Compound, Space group, System, Functional, Result
Fe₂CrCSn, P4/mmm, "biaxial ε∥ = +1%, (001) plane", PBEsol, lattice parameter a 3.873 Å; lattice parameter c 3.855 Å; crystallographic density Dx 8.454 g/cc; average nearest-neighbor distance 2.092 Å; shortest Cr–X distance (X in the first shell) 1.927 Å; largest Cr–ligand distance in the first coordination shell 1.927 Å
Sn6H16O4P2, P-1, +1.5% biaxial strain in the (100) plane, HSE06+D3, lattice parameter a 5.650 Å; unit cell dimension b 7.640 Å; lattice parameter c 11.59 Å; crystallographic density Dx 3.055 g/cc; average nearest-neighbor distance 1.557 Å; shortest Sn–X distance (X in the first shell) 1.698 Å